DFT results

ScTiHf2Pd12 [I4/mmm, tetragonal] (-1.5% strain along [100], no Poisson relaxation) was studied in SevenNet-0 (machine-learned potential), where its energy relative to the unstrained cell equals 2.594 meV/atom and its uniaxial stress, positive in tension equals -3.582 GPa.
Within rMS-RPBEl, In6P4AsSb [P3m1, trigonal] (-1% equibiaxial strain in (0001)) is found to have an energy relative to the unstrained cell of 2.288 meV/atom and a mean in-plane stress, positive in tension of -1.204 GPa.
karrooite (magnesium dititanate) [Cmcm, orthorhombic] ([010]–[100] shear strain: +5.4%) was studied in PBEsol, where its energy relative to the unstrained cell equals 5.276 meV/atom and its shear stress equals 2.772 GPa.
CeCoSi [P4/nmm, tetragonal] (-0.75% uniaxial deformation along [001]) was studied in CHGNet 0.3.0 (machine-learned potential), where its energy relative to the unstrained cell equals 0.185 meV/atom and its uniaxial stress, positive in tension equals -0.441 GPa.
In2Ti2O7 [C2/m] (+2% biaxial strain in the (001) plane, other dimensions held) was studied in HSE06 (remark: doubtful: two programs disagree under PBEsol), where its energy relative to the unstrained cell equals 10.09 meV/atom.
ordered In0.625Ga0.375Te [Pm, monoclinic] (+0.5% equibiaxial strain in (001)) was studied in PBEsol (remark: doubtful), where its energy relative to the unstrained cell equals 0.371 meV/atom.
ScIn3AlN5 [Imm2] (+3% biaxial strain in the (001) plane) was studied in GAM, where its energy relative to the unstrained cell equals 11.17 meV/atom and its mean in-plane stress, positive in tension equals 3.971 GPa.
Lu4CO3 [Cmmm] (-4.5% biaxial strain in the (001) plane, other dimensions held) was studied in r2SCAN (remark: doubtful), where its energy relative to the unstrained cell equals 80.14 meV/atom.